DFT results

With HSE06//r2SCAN+rVV10, we obtain for GaAs(110) slab, initially bare, with Cl surface coverage of 8.9 atoms per square nanometre (1.35 nm^2 surface supercell) (remark: a rebuilt layer, which a real surface needn't reach; r2SCAN+rVV10 missed its lab check on level shifts) a shift of the vacuum level from the unmodified surface (against the potential deep in the slab) of 1.41 eV. Calculations on the elementary step Ni(CH2CHCH2)2* → Ni(CH2CHCH2)* + CH2CHCH2* on NiSi(111) (Ni/Si termination) precovered with 1.7 CH2CHCH2 per nm² (cell cross-section 1.16 nm^2) with rev-vdW-DF2 (remark: this method missed its lab check on clean surfaces' barriers; the layer rearranges into a higher form than its reference, and a lower one may exist) yield an activation barrier from the adsorbed reactant of 0.15 eV and an energy of the transition state relative to the gas-phase reactant of -1.98 eV. With DFT-PBEsol, we obtain for the band of the twist of CH2 bonded to C and N (mixed with the rock of CH3 bonded to C; the lower in wavenumber of 2 such; one mode per cell) at the reacting site before the step (O)2Hf(NEtMe)2* + H2O → (O)2Hf(NEtMe)(OH)* + HNEtMe (earlier: Hf(NEtMe)4 binds at O-H and loses NEtMe as HNEtMe, then the grafted group loses NEtMe as HNEtMe to another O-H) on a-SiO2 terminated by OH at an areal density of 4.1 nm⁻² (supercell cross-section 1.5 nm²) (remark: not checked against measurements; one small patch, and a learned potential made the glass) an infrared intensity (per cell, field normal to the surface) of 0.0 km/mol. Calculations on C-substituted GaSb (F-43m, 3.12% C occupancy on the Ga site, 5.5×10²⁰ cm⁻³) (non-SOC calculation, ordered array of charge-neutral dopants, undoped r2SCAN+rVV10 cell parameters) with LAK on r2SCAN geometries (remark: not checked against measurements) yield a shift of the valence band edge on doping (aligned at the host's cores) of -0.035 eV, a spectral weight kept by the valence band edge of 96 %, a share of the valence band edge on C of 0.6 % and a spin splitting of the valence band edge (minority minus majority) of 0.004 eV. With HSE06 on r2SCAN+rVV10 geometries, we obtain for tetragonal (P42/nmc) ZrO2 doped with Sc on 6.25% of the cation sites, with compensating vacancies on 1.56% and uncompensated vacancies on 3.12% of the O sites (no applied stress, one SQS realization with cell contents Zr30Sc2O61) (remark: the same calculation in r2SCAN+rVV10 missed its lab check) an energy relative to the polar Pca21 phase of 6.6 meV per formula unit. With r2SCAN on r2SCAN+rVV10 geometries, we obtain for a surface Ti atom (bonded to 3 N, and to O of the adsorbate; 0.7 Å above the adsorbate-free surface's top heavy atom) beside intact adsorbed OH on (111) surface of TiN with a full NH overlayer where the next nitrogen layer would lie (at a coverage of 1.08/nm²) (remark: an idealized termination; a bond of the surface opens) a Bader charge of Ti (ground state) of 2.11 e and a Bader charge of Ti (with the core hole, counting its charge) of 1.77 e. Calculations on layered hexagonal (held flat) Al0.67Sc0.33N with As on 2.08% of the anion sites (stress-free, one quasi-random Al32Sc16N47As cell) with DFT-PBEsol (remark: not checked against measurements) yield an energy relative to the wurtzite phase of 90.6 meV per formula unit. Calculations on layered hexagonal (held flat) AlN with Mg on 25% of the cation sites and Zr on 25% of the cation sites, with the dopants confined to every second basal plane (Al24Mg12Zr12N48 supercell, zero stress) with r2SCAN+rVV10 yield a volume per cation site of 23.23 Å³ and a c/a ratio of 1.255.